Calculated properties

formula; space group; functional; result
tetragonal Ba2Au4InAl3; P-4m2; r2SCAN; "interband contribution to ε2 at 3 eV 5.7; interband contribution to ε2 at 5 eV 6.2"
monoclinic RhPd2Ga8; C2/m; r2SCAN; "interband contribution to ε2 at 0.5 eV 62; interband contribution to ε2 at 0.75 eV 55; interband contribution to ε2 at 1 eV 43; interband contribution to ε2 at 1.25 eV 39; interband contribution to ε2 at 1.5 eV 33; interband contribution to ε2 at 2 eV 22"
tetragonal CaPtCuGe2; I-4m2; r2SCAN; "interband contribution to ε2 at 0.5 eV 54; interband contribution to ε2 at 0.75 eV 26; interband contribution to ε2 at 1 eV 20; interband contribution to ε2 at 1.25 eV 13; interband contribution to ε2 at 1.5 eV 9.1; interband contribution to ε2 at 2 eV 9.0"
orthorhombic Mg2Pd8Se; Immm; r2SCAN; "interband contribution to ε2 at 3 eV 11; interband contribution to ε2 at 5 eV 5.5"
La2Pd9Al16; Immm; r2SCAN; "interband contribution to ε2 at 0.5 eV 74; interband contribution to ε2 at 0.75 eV 49; interband contribution to ε2 at 1 eV 34; interband contribution to ε2 at 1.25 eV 26; interband contribution to ε2 at 1.5 eV 21; interband contribution to ε2 at 2 eV 16"
Y3Ni2Sn3; Cmcm; r2SCAN; "interband contribution to ε2 at 0.5 eV 40; interband contribution to ε2 at 0.75 eV 38; interband contribution to ε2 at 1 eV 28; interband contribution to ε2 at 1.25 eV 23; interband contribution to ε2 at 1.5 eV 19; interband contribution to ε2 at 2 eV 16"
NdPdScTe3; P21/m; r²SCAN+rVV10; "interband contribution to ε2 at 3 eV 12; interband contribution to ε2 at 5 eV 8.9"
hexagonal Pd2SnSb; P-6m2; r2SCAN; "interband contribution to ε2 at 3 eV 8.5; interband contribution to ε2 at 5 eV 6.1"
La3RuAl; P-1; r2SCAN; "interband contribution to ε2 at 0.5 eV 83; interband contribution to ε2 at 0.75 eV 54; interband contribution to ε2 at 1 eV 36; interband contribution to ε2 at 1.25 eV 32; interband contribution to ε2 at 1.5 eV 30; interband contribution to ε2 at 2 eV 20"
NbFe4Al; F-43m; r2SCAN; "interband contribution to ε2 at 0.5 eV 64; interband contribution to ε2 at 0.75 eV 60; interband contribution to ε2 at 1 eV 40; interband contribution to ε2 at 1.25 eV 40; interband contribution to ε2 at 1.5 eV 34; interband contribution to ε2 at 2 eV 22"
CuAsTeO6; P-31c; r²SCAN+U; "interband contribution to ε2 at 3 eV 2.0; interband contribution to ε2 at 5 eV 1.7"
monoclinic KCuSe3; C2/c; r²SCAN+rVV10; "interband contribution to ε2 at 0.5 eV 30; interband contribution to ε2 at 0.75 eV 23; interband contribution to ε2 at 1 eV 16; interband contribution to ε2 at 1.25 eV 11; interband contribution to ε2 at 1.5 eV 9.3; interband contribution to ε2 at 2 eV 5.9"
orthorhombic PtInTe; Pca21; r2SCAN; "interband contribution to ε2 at 0.5 eV 50; interband contribution to ε2 at 0.75 eV 32; interband contribution to ε2 at 1 eV 22; interband contribution to ε2 at 1.25 eV 14; interband contribution to ε2 at 1.5 eV 12; interband contribution to ε2 at 2 eV 16"
ZrMn2; R-3m; r2SCAN; "interband contribution to ε2 at 0.5 eV 49; interband contribution to ε2 at 0.75 eV 41; interband contribution to ε2 at 1 eV 38; interband contribution to ε2 at 1.25 eV 30; interband contribution to ε2 at 1.5 eV 25; interband contribution to ε2 at 2 eV 23"
tetragonal Sc3RuAl2; P4/mmm; r2SCAN; "interband contribution to ε2 at 0.5 eV 18; interband contribution to ε2 at 0.75 eV 14; interband contribution to ε2 at 1 eV 16; interband contribution to ε2 at 1.25 eV 19; interband contribution to ε2 at 1.5 eV 24; interband contribution to ε2 at 2 eV 29"
Ca2Pd2Pt4P; I4/mmm; r2SCAN; "interband contribution to ε2 at 3 eV 11; interband contribution to ε2 at 5 eV 6.4"
hexagonal TaSe2; P63mc; r²SCAN+rVV10; "interband contribution to ε2 at 3 eV 3.2; interband contribution to ε2 at 5 eV 9.7"
B11 TiAu; P4/nmm; r2SCAN; "interband contribution to ε2 at 0.5 eV 7.0; interband contribution to ε2 at 0.75 eV 35; interband contribution to ε2 at 1 eV 33; interband contribution to ε2 at 1.25 eV 27; interband contribution to ε2 at 1.5 eV 31; interband contribution to ε2 at 2 eV 27"
tetragonal MgRhAs; P4/nmm; r2SCAN; "interband contribution to ε2 at 0.5 eV 38; interband contribution to ε2 at 0.75 eV 36; interband contribution to ε2 at 1 eV 30; interband contribution to ε2 at 1.25 eV 23; interband contribution to ε2 at 1.5 eV 11; interband contribution to ε2 at 2 eV 6.2"
Ca2Bi4Sb; I4/mmm; r²SCAN+rVV10; "interband contribution to ε2 at 3 eV 5.3; interband contribution to ε2 at 5 eV 6.2"
Nb2CAs MAX phase; P63/mmc; r2SCAN; "interband contribution to ε2 at 0.5 eV 17; interband contribution to ε2 at 0.75 eV 26; interband contribution to ε2 at 1 eV 40; interband contribution to ε2 at 1.25 eV 37; interband contribution to ε2 at 1.5 eV 29; interband contribution to ε2 at 2 eV 21"
monoclinic La4SiSe2S; P2/m; r²SCAN+rVV10; "interband contribution to ε2 at 3 eV 5.5; interband contribution to ε2 at 5 eV 6.9"
orthorhombic Sc4PtAu3; Pmm2; r2SCAN; "interband contribution to ε2 at 0.5 eV 64; interband contribution to ε2 at 0.75 eV 55; interband contribution to ε2 at 1 eV 44; interband contribution to ε2 at 1.25 eV 27; interband contribution to ε2 at 1.5 eV 19; interband contribution to ε2 at 2 eV 13"
hexagonal LaY2Si6; P6/mmm; r2SCAN; "interband contribution to ε2 at 0.5 eV 59; interband contribution to ε2 at 0.75 eV 40; interband contribution to ε2 at 1 eV 44; interband contribution to ε2 at 1.25 eV 45; interband contribution to ε2 at 1.5 eV 36; interband contribution to ε2 at 2 eV 18"
tetragonal Sr2Pt3Zn4In; P-4m2; r2SCAN; "interband contribution to ε2 at 3 eV 9.2; interband contribution to ε2 at 5 eV 4.5"
rhombohedral Nb5Al2C3; R-3m; r2SCAN; "interband contribution to ε2 at 0.5 eV 39; interband contribution to ε2 at 0.75 eV 31; interband contribution to ε2 at 1 eV 27; interband contribution to ε2 at 1.25 eV 22; interband contribution to ε2 at 1.5 eV 28; interband contribution to ε2 at 2 eV 25"
monoclinic Ni3Rh; C2/m; r2SCAN; "interband contribution to ε2 at 3 eV 12; interband contribution to ε2 at 5 eV 4.7"
orthorhombic V13W3; Amm2; r2SCAN; "interband contribution to ε2 at 0.5 eV 32; interband contribution to ε2 at 0.75 eV 14; interband contribution to ε2 at 1 eV 13; interband contribution to ε2 at 1.25 eV 15; interband contribution to ε2 at 1.5 eV 18; interband contribution to ε2 at 2 eV 23"
trigonal Np2AmO6; P-3m1; r²SCAN+U; "interband contribution to ε2 at 3 eV 1.1; interband contribution to ε2 at 5 eV 4.4"
orthorhombic Y2CoNiAl4; Amm2; r2SCAN; "interband contribution to ε2 at 3 eV 11; interband contribution to ε2 at 5 eV 8.3"
orthorhombic RhPtGe2; Pmn21; r2SCAN; "interband contribution to ε2 at 3 eV 17; interband contribution to ε2 at 5 eV 12"
BaCa3Zn4; P4/mmm; r2SCAN; "interband contribution to ε2 at 0.5 eV 91; interband contribution to ε2 at 0.75 eV 39; interband contribution to ε2 at 1 eV 20; interband contribution to ε2 at 1.25 eV 12; interband contribution to ε2 at 1.5 eV 10; interband contribution to ε2 at 2 eV 13"